CaNiO3 (R-3c)
functional: PET-OMAD-S (machine-learned potential)
remark: without LO-TO splitting
highest Γ-point phonon frequency: 634 cm-1

PdPtSb2 (P-3m1), (10-10) surface, 10.7 Å film
functional: DFT-PBEsol
surface energy: 0.79 J/m2

Mg2CuAs2O8 (P-1, #2), neutral F at an interstitial site, 26 atoms/cell
functional: DD-r²SCANH
remark: doubtful
theoretical widest DOS gap near the Fermi level E_F: 3.451 eV

CdZn2S3 (P63mc), Au substituting for Zn (site 2 of 2), 1 in 16
functional: DFT (LDA)
remark: doubtful: it includes the strain energy of another functional's geometry
ΔE_sub: 2.59 eV